First-principles data

PET-OMAD-S (machine-learned potential) gives Hf3NbCN2 in Imm2 (+0.5% uniaxial strain along [001]) a strain energy per atom of 0.380 meV atom⁻¹ and an axial stress under uniaxial loading (tensile positive) of 1.809 GPa.